1. Sr2ZnUO6 [P21/c], temperature: 300, mass of: U, mass: 183.8: Boltzmann equation in r2SCAN, with U's mass set to 183.8 mean lattice thermal conductivity at 300 K by the Boltzmann equation in r2SCAN, with one element's mass changed 2.64 W/(m K), lattice thermal conductivity in its best direction at 300 K by the Boltzmann equation in r2SCAN, with one element's mass changed 2.84 W/(m K), lattice thermal conductivity in its worst direction at 300 K by the Boltzmann equation in r2SCAN, with one element's mass changed 2.44 W/(m K), ratio of the best direction's lattice thermal conductivity to the worst's at 300 K by the Boltzmann equation in r2SCAN, with one element's mass changed 1.16, mean lattice thermal conductivity with one isotope of each element at 300 K by the Boltzmann equation in r2SCAN, with one element's mass changed 2.64 W/(m K), mean width of the phonons, as a share of their frequency, at 300 K by the Boltzmann equation in r2SCAN, with one element's mass changed 4.31 %
2. Zn3SeS2 [Cc], temperature: 300, grain: 20, mass of: Se, mass: 32.1: Boltzmann equation in r2SCAN, with Se's mass set to 32.1 mean lattice thermal conductivity at 300 K by the Boltzmann equation in r2SCAN, with one element's mass changed 28.67 W/(m K), lattice thermal conductivity in its best direction at 300 K by the Boltzmann equation in r2SCAN, with one element's mass changed 30.36 W/(m K), lattice thermal conductivity in its worst direction at 300 K by the Boltzmann equation in r2SCAN, with one element's mass changed 27.29 W/(m K), ratio of the best direction's lattice thermal conductivity to the worst's at 300 K by the Boltzmann equation in r2SCAN, with one element's mass changed 1.11, mean lattice thermal conductivity with one isotope of each element at 300 K by the Boltzmann equation in r2SCAN, with one element's mass changed 31.16 W/(m K), mean width of the phonons, as a share of their frequency, at 300 K by the Boltzmann equation in r2SCAN, with one element's mass changed 1.76 %
3. HgBeSe2 [I-42d], temperature: 300, mass of: Hg, mass: 112.4: Boltzmann equation in r2SCAN, with Hg's mass set to 112.4 mean lattice thermal conductivity at 300 K by the Boltzmann equation in r2SCAN, with one element's mass changed 2.09 W/(m K), lattice thermal conductivity in its best direction at 300 K by the Boltzmann equation in r2SCAN, with one element's mass changed 2.16 W/(m K), lattice thermal conductivity in its worst direction at 300 K by the Boltzmann equation in r2SCAN, with one element's mass changed 1.96 W/(m K), ratio of the best direction's lattice thermal conductivity to the worst's at 300 K by the Boltzmann equation in r2SCAN, with one element's mass changed 1.10, mean lattice thermal conductivity with one isotope of each element at 300 K by the Boltzmann equation in r2SCAN, with one element's mass changed 2.10 W/(m K), mean width of the phonons, as a share of their frequency, at 300 K by the Boltzmann equation in r2SCAN, with one element's mass changed 3.00 %
4. orthorhombic SrSnO3 [Pnma], temperature: 300, mass of: Sr, mass: 40.1: Boltzmann equation in r2SCAN, with Sr's mass set to 40.1 mean lattice thermal conductivity at 300 K by the Boltzmann equation in r2SCAN, with one element's mass changed 5.66 W/(m K), lattice thermal conductivity in its best direction at 300 K by the Boltzmann equation in r2SCAN, with one element's mass changed 5.68 W/(m K), lattice thermal conductivity in its worst direction at 300 K by the Boltzmann equation in r2SCAN, with one element's mass changed 5.65 W/(m K), ratio of the best direction's lattice thermal conductivity to the worst's at 300 K by the Boltzmann equation in r2SCAN, with one element's mass changed 1.00, mean lattice thermal conductivity with one isotope of each element at 300 K by the Boltzmann equation in r2SCAN, with one element's mass changed 5.70 W/(m K), mean width of the phonons, as a share of their frequency, at 300 K by the Boltzmann equation in r2SCAN, with one element's mass changed 2.15 %
5. SrCa2O3 [P-3m1, #164], temperature: 300, grain: 20, mass of: Sr, mass: 40.1: Boltzmann equation in r2SCAN, with Sr's mass set to 40.1 mean lattice thermal conductivity at 300 K by the Boltzmann equation in r2SCAN, with one element's mass changed 14.85 W/(m K), lattice thermal conductivity in its best direction at 300 K by the Boltzmann equation in r2SCAN, with one element's mass changed 16.49 W/(m K), lattice thermal conductivity in its worst direction at 300 K by the Boltzmann equation in r2SCAN, with one element's mass changed 14.03 W/(m K), ratio of the best direction's lattice thermal conductivity to the worst's at 300 K by the Boltzmann equation in r2SCAN, with one element's mass changed 1.18, mean lattice thermal conductivity with one isotope of each element at 300 K by the Boltzmann equation in r2SCAN, with one element's mass changed 15.14 W/(m K), mean width of the phonons, as a share of their frequency, at 300 K by the Boltzmann equation in r2SCAN, with one element's mass changed 1.84 %
6. BaSr3Zr4O12 [Pm, #6], temperature: 300, mass of: Ba, mass: 87.6: Boltzmann equation in r2SCAN, with Ba's mass set to 87.6 mean lattice thermal conductivity at 300 K by the Boltzmann equation in r2SCAN, with one element's mass changed 2.60 W/(m K), lattice thermal conductivity in its best direction at 300 K by the Boltzmann equation in r2SCAN, with one element's mass changed 2.74 W/(m K), lattice thermal conductivity in its worst direction at 300 K by the Boltzmann equation in r2SCAN, with one element's mass changed 2.40 W/(m K), ratio of the best direction's lattice thermal conductivity to the worst's at 300 K by the Boltzmann equation in r2SCAN, with one element's mass changed 1.14, mean lattice thermal conductivity with one isotope of each element at 300 K by the Boltzmann equation in r2SCAN, with one element's mass changed 2.61 W/(m K), mean width of the phonons, as a share of their frequency, at 300 K by the Boltzmann equation in r2SCAN, with one element's mass changed 3.71 %
7. LiCaAl3N4 [I4_1/a, #88], temperature: 300, mass of: Ca, mass: 4.0: Boltzmann equation in r2SCAN, with Ca's mass set to 4 mean lattice thermal conductivity at 300 K by the Boltzmann equation in r2SCAN, with one element's mass changed 7.81 W/(m K), lattice thermal conductivity in its best direction at 300 K by the Boltzmann equation in r2SCAN, with one element's mass changed 9.16 W/(m K), lattice thermal conductivity in its worst direction at 300 K by the Boltzmann equation in r2SCAN, with one element's mass changed 7.14 W/(m K), ratio of the best direction's lattice thermal conductivity to the worst's at 300 K by the Boltzmann equation in r2SCAN, with one element's mass changed 1.28, mean lattice thermal conductivity with one isotope of each element at 300 K by the Boltzmann equation in r2SCAN, with one element's mass changed 7.83 W/(m K), mean width of the phonons, as a share of their frequency, at 300 K by the Boltzmann equation in r2SCAN, with one element's mass changed 1.81 %
8. Mg3ZnSe4 [P-43m, #215], temperature: 300, mass of: Mg, mass: 51.7: Boltzmann equation in r2SCAN, with Mg's mass set to 51.7 mean lattice thermal conductivity at 300 K by the Boltzmann equation in r2SCAN, with one element's mass changed 14.19 W/(m K), lattice thermal conductivity in its best direction at 300 K by the Boltzmann equation in r2SCAN, with one element's mass changed 14.19 W/(m K), lattice thermal conductivity in its worst direction at 300 K by the Boltzmann equation in r2SCAN, with one element's mass changed 14.19 W/(m K), ratio of the best direction's lattice thermal conductivity to the worst's at 300 K by the Boltzmann equation in r2SCAN, with one element's mass changed 1.00, mean lattice thermal conductivity with one isotope of each element at 300 K by the Boltzmann equation in r2SCAN, with one element's mass changed 14.91 W/(m K), mean width of the phonons, as a share of their frequency, at 300 K by the Boltzmann equation in r2SCAN, with one element's mass changed 0.88 %
9. CuMg2GaSe4 [I-42m, #121], temperature: 300, mass of: Se, mass: 32.1: Boltzmann equation in r2SCAN, with Se's mass set to 32.1 mean lattice thermal conductivity at 300 K by the Boltzmann equation in r2SCAN, with one element's mass changed 5.51 W/(m K), lattice thermal conductivity in its best direction at 300 K by the Boltzmann equation in r2SCAN, with one element's mass changed 5.73 W/(m K), lattice thermal conductivity in its worst direction at 300 K by the Boltzmann equation in r2SCAN, with one element's mass changed 5.08 W/(m K), ratio of the best direction's lattice thermal conductivity to the worst's at 300 K by the Boltzmann equation in r2SCAN, with one element's mass changed 1.13, mean lattice thermal conductivity with one isotope of each element at 300 K by the Boltzmann equation in r2SCAN, with one element's mass changed 5.58 W/(m K), mean width of the phonons, as a share of their frequency, at 300 K by the Boltzmann equation in r2SCAN, with one element's mass changed 2.23 %
10. Ga4GeSb2Te [I-42m, #121], temperature: 300, mass of: Te, mass: 79.0: Boltzmann equation in r2SCAN+rVV10, with Te's mass set to 79 mean lattice thermal conductivity at 300 K by the Boltzmann equation in r2SCAN, with one element's mass changed 13.04 W/(m K), lattice thermal conductivity in its best direction at 300 K by the Boltzmann equation in r2SCAN, with one element's mass changed 13.52 W/(m K), lattice thermal conductivity in its worst direction at 300 K by the Boltzmann equation in r2SCAN, with one element's mass changed 12.07 W/(m K), ratio of the best direction's lattice thermal conductivity to the worst's at 300 K by the Boltzmann equation in r2SCAN, with one element's mass changed 1.12, mean lattice thermal conductivity with one isotope of each element at 300 K by the Boltzmann equation in r2SCAN, with one element's mass changed 13.28 W/(m K), mean width of the phonons, as a share of their frequency, at 300 K by the Boltzmann equation in r2SCAN, with one element's mass changed 0.78 %
11. MgGa2S4 [I-4], temperature: 300, mass of: Ga, mass: 27.0: Boltzmann equation in r2SCAN+rVV10, with Ga's mass set to 27 mean lattice thermal conductivity at 300 K by the Boltzmann equation in r2SCAN, with one element's mass changed 12.12 W/(m K), lattice thermal conductivity in its best direction at 300 K by the Boltzmann equation in r2SCAN, with one element's mass changed 14.99 W/(m K), lattice thermal conductivity in its worst direction at 300 K by the Boltzmann equation in r2SCAN, with one element's mass changed 10.69 W/(m K), ratio of the best direction's lattice thermal conductivity to the worst's at 300 K by the Boltzmann equation in r2SCAN, with one element's mass changed 1.40, mean lattice thermal conductivity with one isotope of each element at 300 K by the Boltzmann equation in r2SCAN, with one element's mass changed 12.31 W/(m K), mean width of the phonons, as a share of their frequency, at 300 K by the Boltzmann equation in r2SCAN, with one element's mass changed 0.80 %
12. Be2SiO4 [R-3, #148], temperature: 300, mass of: Si, mass: 128.0: Boltzmann equation in r2SCAN, with Si's mass set to 128 mean lattice thermal conductivity at 300 K by the Boltzmann equation in r2SCAN, with one element's mass changed 46.09 W/(m K), lattice thermal conductivity in its best direction at 300 K by the Boltzmann equation in r2SCAN, with one element's mass changed 55.92 W/(m K), lattice thermal conductivity in its worst direction at 300 K by the Boltzmann equation in r2SCAN, with one element's mass changed 41.18 W/(m K), ratio of the best direction's lattice thermal conductivity to the worst's at 300 K by the Boltzmann equation in r2SCAN, with one element's mass changed 1.36, mean lattice thermal conductivity with one isotope of each element at 300 K by the Boltzmann equation in r2SCAN, with one element's mass changed 47.86 W/(m K), mean width of the phonons, as a share of their frequency, at 300 K by the Boltzmann equation in r2SCAN, with one element's mass changed 0.37 %
13. AgHg2InTe4 [I-42m, #121], temperature: 300, mass of: Hg, mass: 112.4: Boltzmann equation in r2SCAN, with Hg's mass set to 112.4 (remark: without scattering by electrons) mean lattice thermal conductivity at 300 K by the Boltzmann equation in r2SCAN, with one element's mass changed 1.12 W/(m K), lattice thermal conductivity in its best direction at 300 K by the Boltzmann equation in r2SCAN, with one element's mass changed 1.18 W/(m K), lattice thermal conductivity in its worst direction at 300 K by the Boltzmann equation in r2SCAN, with one element's mass changed 1.09 W/(m K), ratio of the best direction's lattice thermal conductivity to the worst's at 300 K by the Boltzmann equation in r2SCAN, with one element's mass changed 1.09, mean lattice thermal conductivity with one isotope of each element at 300 K by the Boltzmann equation in r2SCAN, with one element's mass changed 1.12 W/(m K), lattice thermal conductivity along a at 300 K by the Boltzmann equation in r2SCAN, with one element's mass changed 1.09 W/(m K)
14. chalcopyrite BeSiAs2 [I-42d, #122], temperature: 300, mass of: Be, mass: 65.4: Boltzmann equation in r2SCAN, with Be's mass set to 65.4 mean lattice thermal conductivity at 300 K by the Boltzmann equation in r2SCAN, with one element's mass changed 44.59 W/(m K), lattice thermal conductivity in its best direction at 300 K by the Boltzmann equation in r2SCAN, with one element's mass changed 45.27 W/(m K), lattice thermal conductivity in its worst direction at 300 K by the Boltzmann equation in r2SCAN, with one element's mass changed 43.22 W/(m K), ratio of the best direction's lattice thermal conductivity to the worst's at 300 K by the Boltzmann equation in r2SCAN, with one element's mass changed 1.05, mean lattice thermal conductivity with one isotope of each element at 300 K by the Boltzmann equation in r2SCAN, with one element's mass changed 44.75 W/(m K), mean width of the phonons, as a share of their frequency, at 300 K by the Boltzmann equation in r2SCAN, with one element's mass changed 0.32 %
15. Cu2HgGeTe2Se2 [C2], temperature: 300, mass of: Ge, mass: 28.1: Boltzmann equation in r2SCAN+rVV10, with Ge's mass set to 28.1 (remark: without scattering by electrons) mean lattice thermal conductivity at 300 K by the Boltzmann equation in r2SCAN, with one element's mass changed 1.80 W/(m K), lattice thermal conductivity in its best direction at 300 K by the Boltzmann equation in r2SCAN, with one element's mass changed 1.97 W/(m K), lattice thermal conductivity in its worst direction at 300 K by the Boltzmann equation in r2SCAN, with one element's mass changed 1.49 W/(m K), ratio of the best direction's lattice thermal conductivity to the worst's at 300 K by the Boltzmann equation in r2SCAN, with one element's mass changed 1.32, mean lattice thermal conductivity with one isotope of each element at 300 K by the Boltzmann equation in r2SCAN, with one element's mass changed 1.81 W/(m K), lattice thermal conductivity along a at 300 K by the Boltzmann equation in r2SCAN, with one element's mass changed 1.68 W/(m K)
16. Al2GeTe [I-42d, #122], temperature: 300, mass of: Al, mass: 9.0: Boltzmann equation in r2SCAN, with Al's mass set to 9 mean lattice thermal conductivity at 300 K by the Boltzmann equation in r2SCAN, with one element's mass changed 29.08 W/(m K), lattice thermal conductivity in its best direction at 300 K by the Boltzmann equation in r2SCAN, with one element's mass changed 30.26 W/(m K), lattice thermal conductivity in its worst direction at 300 K by the Boltzmann equation in r2SCAN, with one element's mass changed 26.73 W/(m K), ratio of the best direction's lattice thermal conductivity to the worst's at 300 K by the Boltzmann equation in r2SCAN, with one element's mass changed 1.13, mean lattice thermal conductivity with one isotope of each element at 300 K by the Boltzmann equation in r2SCAN, with one element's mass changed 33.54 W/(m K), mean width of the phonons, as a share of their frequency, at 300 K by the Boltzmann equation in r2SCAN, with one element's mass changed 0.48 %
17. CuPt2S4 [P2/m, #10], temperature: 300, mass of: Cu, mass: 200.0: Boltzmann equation in r2SCAN, with Cu's mass set to 200 mean lattice thermal conductivity at 300 K by the Boltzmann equation in r2SCAN, with one element's mass changed 4.94 W/(m K), lattice thermal conductivity in its best direction at 300 K by the Boltzmann equation in r2SCAN, with one element's mass changed 5.85 W/(m K), lattice thermal conductivity in its worst direction at 300 K by the Boltzmann equation in r2SCAN, with one element's mass changed 4.20 W/(m K), ratio of the best direction's lattice thermal conductivity to the worst's at 300 K by the Boltzmann equation in r2SCAN, with one element's mass changed 1.39, mean lattice thermal conductivity with one isotope of each element at 300 K by the Boltzmann equation in r2SCAN, with one element's mass changed 5.00 W/(m K), mean width of the phonons, as a share of their frequency, at 300 K by the Boltzmann equation in r2SCAN, with one element's mass changed 1.35 %
18. Ba2Zr7O16 [R-3, #148], temperature: 300, grain: 20, mass of: Zr, mass: 178.5: Boltzmann equation in r2SCAN, with Zr's mass set to 178.5 mean lattice thermal conductivity at 300 K by the Boltzmann equation in r2SCAN, with one element's mass changed 5.16 W/(m K), lattice thermal conductivity in its best direction at 300 K by the Boltzmann equation in r2SCAN, with one element's mass changed 6.35 W/(m K), lattice thermal conductivity in its worst direction at 300 K by the Boltzmann equation in r2SCAN, with one element's mass changed 4.56 W/(m K), ratio of the best direction's lattice thermal conductivity to the worst's at 300 K by the Boltzmann equation in r2SCAN, with one element's mass changed 1.39, mean lattice thermal conductivity with one isotope of each element at 300 K by the Boltzmann equation in r2SCAN, with one element's mass changed 5.19 W/(m K), mean width of the phonons, as a share of their frequency, at 300 K by the Boltzmann equation in r2SCAN, with one element's mass changed 2.50 %
19. MgZn4Te5 [I-4, #82], temperature: 300, mass of: Mg, mass: 65.4: Boltzmann equation in r2SCAN+rVV10, with Mg's mass set to 65.4 mean lattice thermal conductivity at 300 K by the Boltzmann equation in r2SCAN, with one element's mass changed 13.19 W/(m K), lattice thermal conductivity in its best direction at 300 K by the Boltzmann equation in r2SCAN, with one element's mass changed 13.25 W/(m K), lattice thermal conductivity in its worst direction at 300 K by the Boltzmann equation in r2SCAN, with one element's mass changed 13.06 W/(m K), ratio of the best direction's lattice thermal conductivity to the worst's at 300 K by the Boltzmann equation in r2SCAN, with one element's mass changed 1.01, mean lattice thermal conductivity with one isotope of each element at 300 K by the Boltzmann equation in r2SCAN, with one element's mass changed 13.56 W/(m K), mean width of the phonons, as a share of their frequency, at 300 K by the Boltzmann equation in r2SCAN, with one element's mass changed 1.08 %
20. ilmenite-type MgTiO3, temperature: 300, mass of: Mg, mass: 55.9: Boltzmann equation in r2SCAN, with Mg's mass set to 55.9 mean lattice thermal conductivity at 300 K by the Boltzmann equation in r2SCAN, with one element's mass changed 10.86 W/(m K), lattice thermal conductivity in its best direction at 300 K by the Boltzmann equation in r2SCAN, with one element's mass changed 10.89 W/(m K), lattice thermal conductivity in its worst direction at 300 K by the Boltzmann equation in r2SCAN, with one element's mass changed 10.80 W/(m K), ratio of the best direction's lattice thermal conductivity to the worst's at 300 K by the Boltzmann equation in r2SCAN, with one element's mass changed 1.01, mean lattice thermal conductivity with one isotope of each element at 300 K by the Boltzmann equation in r2SCAN, with one element's mass changed 11.03 W/(m K), mean width of the phonons, as a share of their frequency, at 300 K by the Boltzmann equation in r2SCAN, with one element's mass changed 2.07 %
21. Cu2CdGeTe2S2 [C2], temperature: 300, mass of: S, mass: 127.6: Boltzmann equation in r2SCAN, with S's mass set to 127.6 mean lattice thermal conductivity at 300 K by the Boltzmann equation in r2SCAN, with one element's mass changed 3.73 W/(m K), lattice thermal conductivity in its best direction at 300 K by the Boltzmann equation in r2SCAN, with one element's mass changed 4.15 W/(m K), lattice thermal conductivity in its worst direction at 300 K by the Boltzmann equation in r2SCAN, with one element's mass changed 3.30 W/(m K), ratio of the best direction's lattice thermal conductivity to the worst's at 300 K by the Boltzmann equation in r2SCAN, with one element's mass changed 1.26, mean lattice thermal conductivity with one isotope of each element at 300 K by the Boltzmann equation in r2SCAN, with one element's mass changed 3.77 W/(m K), mean width of the phonons, as a share of their frequency, at 300 K by the Boltzmann equation in r2SCAN, with one element's mass changed 2.06 %
22. TiSi2O6 [C2/c, #15], temperature: 300, grain: 20, mass of: Si, mass: 72.6: Boltzmann equation in r2SCAN, with Si's mass set to 72.6 mean lattice thermal conductivity at 300 K by the Boltzmann equation in r2SCAN, with one element's mass changed 9.95 W/(m K), lattice thermal conductivity in its best direction at 300 K by the Boltzmann equation in r2SCAN, with one element's mass changed 13.38 W/(m K), lattice thermal conductivity in its worst direction at 300 K by the Boltzmann equation in r2SCAN, with one element's mass changed 8.15 W/(m K), ratio of the best direction's lattice thermal conductivity to the worst's at 300 K by the Boltzmann equation in r2SCAN, with one element's mass changed 1.64, mean lattice thermal conductivity with one isotope of each element at 300 K by the Boltzmann equation in r2SCAN, with one element's mass changed 10.01 W/(m K), mean width of the phonons, as a share of their frequency, at 300 K by the Boltzmann equation in r2SCAN, with one element's mass changed 1.31 %
23. CaP [P-62m], temperature: 300, mass of: P, mass: 121.8: Boltzmann equation in r2SCAN, with P's mass set to 121.8 mean lattice thermal conductivity at 300 K by the Boltzmann equation in r2SCAN, with one element's mass changed 5.19 W/(m K), lattice thermal conductivity in its best direction at 300 K by the Boltzmann equation in r2SCAN, with one element's mass changed 5.28 W/(m K), lattice thermal conductivity in its worst direction at 300 K by the Boltzmann equation in r2SCAN, with one element's mass changed 5.01 W/(m K), ratio of the best direction's lattice thermal conductivity to the worst's at 300 K by the Boltzmann equation in r2SCAN, with one element's mass changed 1.05, mean lattice thermal conductivity with one isotope of each element at 300 K by the Boltzmann equation in r2SCAN, with one element's mass changed 5.21 W/(m K), mean width of the phonons, as a share of their frequency, at 300 K by the Boltzmann equation in r2SCAN, with one element's mass changed 1.60 %
24. chalcopyrite AgGaTe2, temperature: 300, mass of: Ag, mass: 35.0: Boltzmann equation in r2SCAN+rVV10, with Ag's mass set to 35 mean lattice thermal conductivity at 300 K by the Boltzmann equation in r2SCAN, with one element's mass changed 2.67 W/(m K), lattice thermal conductivity in its best direction at 300 K by the Boltzmann equation in r2SCAN, with one element's mass changed 2.70 W/(m K), lattice thermal conductivity in its worst direction at 300 K by the Boltzmann equation in r2SCAN, with one element's mass changed 2.61 W/(m K), ratio of the best direction's lattice thermal conductivity to the worst's at 300 K by the Boltzmann equation in r2SCAN, with one element's mass changed 1.03, mean lattice thermal conductivity with one isotope of each element at 300 K by the Boltzmann equation in r2SCAN, with one element's mass changed 2.70 W/(m K), mean width of the phonons, as a share of their frequency, at 300 K by the Boltzmann equation in r2SCAN, with one element's mass changed 2.04 %